Simulation summary

Task: estimate the r2SCAN result for the (100) facet of Be$_{13}$Ca [Fm$\bar{3}$c, #226] (outermost layer half a plane of Ca, subsurface 2 Be).
Answer: direction-averaged surface stress (tensile positive) 1.0 N/m

Q: What does r2SCAN give for the (001) facet of Al$_{6}$Fe [Cmcm, #63] (outermost layer half a plane of Al, subsurface Al)?
A: The direction-averaged surface stress (tensile positive) is 2.6 N/m.

Q: What does r2SCAN give for the (100) facet of AlAu$_{2}$Zr [Fm$\bar{3}$m, #225] (outermost layer half a plane of Au, subsurface ZrAl)?
A: The direction-averaged surface stress (tensile positive) is 1.2 N/m.

Task: estimate the r2SCAN result for the (010) surface of BaAl2Si2 [Cmcm] (ending in Ba over 2 Al).
Answer: direction-averaged surface stress (tensile positive) 0.2 N/m

Q: What does r2SCAN give for the (010) facet of Cr$_{2}$Cu$_{5}$O$_{10}$ [P$\bar{1}$, #2] (outermost layer O (out of CuO), subsurface O (out of CrO), Cr (out of CrO), O, Cu (out of CuO) and O)?
A: The direction-averaged surface stress (tensile positive) is 0.3 N/m.

Task: estimate the r2SCAN result for the (103) facet of BePd$_{2}$ [I4/mmm, #139] (outermost layer Pd, subsurface Be).
Answer: direction-averaged surface stress (tensile positive) 2.0 N/m

Q: What does r2SCAN give for the (100) facet of CaPtSr [Pnma, #62] (outermost layer Sr, subsurface Ca)?
A: The direction-averaged surface stress (tensile positive) is 1.6 N/m.

Task: estimate the r2SCAN+rVV10 result for the (10$\bar{2}$) facet of lanthanum diarsenide [P2$_{1}$/c, #14] (outermost layer As, subsurface LaAs).
Answer: direction-averaged surface stress (tensile positive) 1.3 N/m